Simulation summary

Within GFN1-xTB (tight binding), ordered InP0.5As0.5 (P3m1) is found to have a volume of 27 Å³ per atom.